Computed values

crystal; space group; case; functional; remark; result
HfScN2 (10-14) surface; R-3m, #166; terminated by HfScN2 over HfScN2; DFT (r2SCAN); -; work function φ 1.92 eV
Al2BeSiN4 (101) surface; I-42m, #121; terminated by a half-occupied layer of Be over N, from the bulk band edges; DFT (r2SCAN); -; E_vac − E_VBM 6.47 eV
InHgAsSe; R3m, #160; Se vacancy; r²SCAN+rVV10 with HSE06 band edges; further charges may be stable; "E(2+/+) - E_VBM 0.19 eV; E_CBM - E(2+/+) 0.01 eV; E(+/0) - E_VBM 0.20 eV; E_CBM - E(+/0) 0.00 eV"
RuMgO4 (110) surface; P2/c, #13; terminated by 4 O over Mg2Ru2, from the bulk band edges; hybrid DFT (HSE06); -; conduction band minimum below the vacuum level 5.81 eV
Al2Mn (131) surface; Cmcm, #63; terminated by Al2Mn over Al2Mn; DFT (r2SCAN); -; direction-averaged surface stress (tensile positive) 1.6 N/m
CrAlSbO6 (110) surface; P42nm, #102; terminated by 3 O over Al2Cr2Sb2O6; r²SCAN+U; -; "height of occupied surface states above the valence-band maximum (VBM) 0.20 eV; offset of the empty surface band minimum below the bulk CBM 0.12 eV; direction-averaged surface stress (tensile positive) 1.3 N/m"
VCl2; P-3m1; -; hybrid DFT (HSE06); -; computed monolayer bandgap Eg 4.37 eV
Sn2TeSe3; Pm; (20-1) surface, ending in Sn over Se, Se, Sn and Te, from the bulk band edges; r²SCAN+rVV10; -; E_vac − E_VBM 5.26 eV
germanium-I; -; Ga on a lattice site complexed with a Ge vacancy; hybrid DFT (HSE06); another spin is within 0.1 eV; total magnetic moment in charge state -1 0 μB
CuAsSe2; Pnma, #62; -; r²SCAN+rVV10; -; "energy of exfoliation 36.1 meV/Å²; E_exfol/atom 106 meV/atom; monolayer work function 4.54 eV; layer thickness d (between outermost atomic centres) 5.19 Å; bulk interlayer spacing 7.38 Å"
CuAlxGa1−xS2 (x = 0.125); I-42d, #122; random mixed crystal; hybrid DFT (HSE06); -; computed E_gap 2.25 eV
SnxCr1−xSe2 (x = 0.762); P-3m1, #164; random mixed crystal; r²SCAN+rVV10; -; "mixing energy per atom (ΔE_mix) 24.5 meV/atom; interaction parameter Ω 0.405 eV per shared site; net spin moment ms 0.21 μB per atom; calculated density 5.91 g cm⁻³; relative excess volume V^E/V_Vegard -1.4 %"